DFT results

With HSE06, we obtain for potassium in an interstitial position (K_{i}) in rhombohedral YOF (space group No. 166) (remark: this charge state isn't settled) a distance from the K atom to its nearest neighbour, F (charge -2) of 2.36 Å and a distance from the K atom to its nearest neighbour, F (charge -3) of 2.35 Å.